HfSe6TaZr (R3) | rev-vdW-DF2 | volume 23.7 A^3/atom
B6Nb2Sc (P6/mmm) | DFT-r2SCAN | volume 9.4 A^3/atom